First-principles data

Calculations on hexafluoroacetylacetone (enol) adsorbed on bare Ru(0001) (coverage 0.99 per nm², intact) with vdW-DF2 yield a shortest adsorbate–surface O–Ru distance of 2.10 Å.